DFT results

At the DFT-r2SCAN level, Cu2Ge (P4/nmm) shows a Cu 3d orbital occupancy per atom of 9.7, a barycentre of the filled part of the Cu 3d band referenced to the Fermi energy of -3.42 eV, a Ge 4s orbital occupancy per atom of 1.6, a barycentre of the filled part of the Ge 4s band referenced to the Fermi energy of -8.60 eV, a Ge 4p orbital occupancy per atom of 3.2 and a barycentre of the filled part of the Ge 4p band referenced to the Fermi energy of -3.65 eV.
At the r²SCAN+U level, ZnMnF$_{4}$ (Cc, No. 9) shows a minimum zinc–fluorine bond distance d$_{min}$ of 1.94 Å and a minimum manganese–fluorine bond distance d$_{min}$ of 2.08 Å.
At the DFT-r2SCAN level, CaNiIn$_{5}$ (P4/mmm, No. 123) shows a compression modulus of 58 GPa.
At the DFT-r2SCAN level, Pt$_{3}$Al$_{2}$ (I4/mmm, No. 139) shows a σ$_{abs}$/V for a small spherical nanoparticle in water at λ = 400–700 nm of 25 μm²/μm³ and a σ$_{abs}$/V for a small spherical nanoparticle in water at λ = 700–1350 nm of 4.6 μm²/μm³.
According to r²SCAN+rVV10, AgP$_{3}$Se$_{6}$ (C2, No. 5) has a m$_{h}$* (17° from c*) of 0.42 m_e, a b-axis hole mass m$_{h}$,b of 0.92 m_e and a hole effective mass at 17 degrees from the crystallographic a direction of 1.2 m_e.
According to r²SCAN+U, Zn3Mn3O8 (C2/m) has a C44 of 66.5 GPa, a C55 of 52.3 GPa, a C66 of 71.2 GPa, a C15 of -17.4 GPa, a C25 of 24.2 GPa and a C35 of 5.9 GPa.
According to DFT-r2SCAN, Chevrel-phase SrMo$_{6}$Se$_{8}$ has a ħω_p of 1.05 eV, a r.m.s. Fermi speed of 1.28 ×10⁵ m/s, a ρλ of 68.3 ×10⁻¹⁶ Ω m², a minimum plasma energy ħω_p of 1.01 eV, a max. plasma freq. of 1.13 eV and a product of resistivity and electron mean free path along the most favourable axis of 64.2 ×10⁻¹⁶ Ω m².
According to DFT-HSE06, C$_{4}$H$_{8}$Cl$_{2}$CuN$_{2}$O$_{4}$ (C2/c, No. 15) has a maximum magnitude of the atomic-sphere moment μ(Cu) of 0.73 Bohr magnetons.